Formula & Space group & Theory & Formation energy [eV/atom] \\
\hline
In2GaAlSe6 & P-6m2 & DFT-PBEsol & -0.46 \\
rhombohedral Sm2Fe9Co6Al2 & R-3m & DFT-PBE & -0.12 \\